Formula; Space group; Method; Remark; Highest optical phonon frequency at Γ [1/cm]
ordered Mg0.25Zn0.25Hg0.5Te; I-42m; PET-MAD-S 1.6+D3(BJ) (machine-learned potential); without LO-TO splitting; 256